DFT results

At the r²SCAN level, 3R-copper(I) gallium oxide (remark: doubtful: two programs disagree under PBEsol) shows a direction-averaged hole mass m_h (harmonic mean) of 1.911 mₑ.